{"compound": "spinel magnesium orthogermanate", "method": "r²SCAN", "static ε_r": 8.0}
{"compound": "Zn2Sr2As3", "space_group": "#12", "method": "r²SCAN", "static ε_r": 18.7}
{"compound": "ScZn2SbO6", "space_group": "#146", "method": "r2SCANh", "static ε_r": 17.4}
{"compound": "AgSbSiO5", "space_group": "#15", "method": "r2SCAN0", "static ε_r": 8.6}
{"compound": "Na2O", "space_group": "Fm-3m", "lab value": "static permittivity = 15 (at 450 MHz)", "method": "r2SCAN0", "static ε_r": 6.0}
{"compound": "Y2CaTe4", "space_group": "#10", "method": "HSE", "static ε_r": 14.1}
{"compound": "AgYO2", "space_group": "#194", "method": "HSEsol", "static ε_r": 9.3}
{"compound": "chalcopyrite copper aluminium ditelluride", "method": "B3LYP", "static ε_r": 9.6}
{"compound": "diopside (calcium magnesium disilicate)", "space_group": "#15", "lab value": "static permittivity = 7.16 (diopside)", "method": "r²SCAN", "static ε_r": 8.1}
{"compound": "GeO (germanous oxide)", "space_group": "#19", "method": "HSE", "static ε_r": 12.7}
{"compound": "Sr6ScAl(BO3)6", "space_group": "R-3", "method": "r2SCANh", "static ε_r": 9.9}
{"compound": "YCsO2", "space_group": "#194", "method": "r2SCANh", "static ε_r": 15.5}